Be3 Hg1 Te4 (Pmn2₁) was studied in r2SCAN+rVV10, where its formation energy equals -0.36 eV per atom.
Al5 Au2 Ti1 (Pmma) was studied in DFT-r2SCAN, where its density equals 7.45 g/cm³, its energy above competing phases equals 219 meV/atom, its cohesive energy equals 3.96 eV/atom and its states at Fermi level equals 0.37 per eV per atom.